Simulation summary

formula; space group; theory; result
Al1 Ni2 Y2; Cmmm; DFT-r2SCAN; "σ_abs/V for a small spherical nanoparticle in water at λ = 400–700 nm 19 μm²/μm³; σ_abs/V for a small spherical nanoparticle in water at λ = 700–1350 nm 5.7 μm²/μm³"
C1 Mg1 Mn2; P6₃/mmc; DFT-r2SCAN; ρ × λ (worst axis) 54.5 ×10⁻¹⁶ Ω m²